Substitutional cobalt on the carbon site (CoC) in tungsten hemicarbide (W2C) (P-31m) (energetically preferred site among the inequivalent ones) was studied in r2SCAN meta-GGA (remark: not checked against measurements), where its Co impurity formation energy, referenced to bulk Co and diamond equals 3.52 eV.
One HF molecule in low-density amorphous SiO2 (deepest energy well in a single cell, centered 2.63 Å from the closest atom of the undisturbed matrix, with a closest contact of 1.71 Å between H and O) was studied in PBE0-D3(BJ) on r2SCAN+rVV10 geometries (remark: not checked against measurements; the glass is a bond-switching model), where its incorporation energy relative to the isolated gas species (negative if bound) equals -0.41 eV.